Computed values

Formula  Space group  Theory  Volume [Å³ per atom]
spinel MgGa2O4  Fd-3m  GGA-PBE  10.8